Calculated properties

## ordered K0.5Rb0.5AlSe2 (Pm)
HISS+SOC results
calculated min. direct gap: 4.147 eV

## K4H2ClBr (P2/m), P = 6 GPa
HSE06 results
calculated min. direct gap: 5.419 eV